1. bare W(110), reaction HfCp(NMe2)3 → C11H22HfN3* + H* (by C-H scission; HfCp(NMe2)3 = (cyclopentadienyl)tris(dimethylamido)hafnium) at a full inhibitor layer of butanethiol (bound by BuSH → C4H9S* + ½ H2; 6.1 per nm²), less one molecule per cell,, 1.48 nm² cell, gas at 10 Pa: transition-state theory on r2SCAN+rVV10 (remark: not checked against measurements; from a constrained structure, not a true saddle; the reference layer relaxed to a lower form; with estimated vibrations) Arrhenius activation energy of the reaction from the adsorbed state (250 °C) 4.84 eV, log10 of the prefactor of the reaction from the adsorbed state in s⁻¹ (250 °C) 8.2, log10 of the rate constant of the reaction from the adsorbed state in s⁻¹ (250 °C) -38.5, log10 of the reaction probability per collision (250 °C) -52.5
2. clean (100) surface of TiN, reaction [C8H17O3P]H* + MoO2Cl2 → [C8H17O3P]MoOCl2(OH)* at a full inhibitor layer of octylphosphonic acid (bound by OctPO3H2 → PC8H18O3* + ½ H2; 5.0 per nm²), lateral cell area 1.78 nm², under 10 Pa of gas: transition-state theory on r2SCAN+rVV10 (remark: not checked against measurements; from a constrained structure, not a true saddle; the top may be a constrained point on the way into the layer; the top may be too high; with estimated vibrations) Arrhenius activation energy of the reaction from the adsorbed state (400 °C) 0.24 eV, log10 of the prefactor of the reaction from the adsorbed state in s⁻¹ (400 °C) 12.0, log10 of the rate constant of the reaction from the adsorbed state in s⁻¹ (400 °C) 10.1, log10 of the reverse rate constant in s⁻¹ (400 °C) 0.5, log10 of the forward rate per site in s⁻¹, ignoring the reverse reaction (400 °C) 1.1